Simulation summary

crystal & symmetry & case & functional & γ_surf [J m-2] \\
\hline
monoclinic zirconium selenite & P2_1/c & (011) slab, O-terminated, with Se and O beneath & DFT (r2SCAN) & 0.59 \\
ScAu2 & I4/mmm & (101) surface, ending in Au over Sc & DFT (r2SCAN) & 1.70 \\